Simulation summary

Task: estimate the DD-PBE0 on HSE06 geometries result for Ru replacing Al (Ru_Al) in corundum (Al2O3) (charge 0, spin 1/2, about C3 symmetry, nucleus: O with 3 Al at 1.82 to 1.96 Å and 1 Ru at 2.01 Å, 2.01 Å from the atom with the most spin, mean of 3 alike).
Answer: isotropic part of the ¹⁷O hyperfine tensor -2.93 MHz, axial component of the ¹⁷O hyperfine tensor, (A∥ − A_iso)/2 -4.97 MHz, e²qQ/h for ¹⁷O -2.97 MHz and integrated spin magnetization in the atom's Voronoi volume 0.026 electrons

Task: estimate the DD-PBE0 on HSE06 geometries result for the C-La pair (C_O–La_Hf) in baddeleyite-type HfO2 (charge +2, spin 1/2, on the O site with 3 Hf at a mean 2.08 Å, about C1 symmetry, nucleus: O with 1 C at 1.42 Å and 3 Hf at 2.21 to 2.34 Å, 1.42 Å from the atom with the most spin).
Answer: isotropic part of the ¹⁷O hyperfine tensor -11.1 MHz, axial component of the ¹⁷O hyperfine tensor, (A∥ − A_iso)/2 -13.9 MHz, e²qQ/h for ¹⁷O -7.70 MHz and integrated spin magnetization in the atom's Voronoi volume 0.084 electrons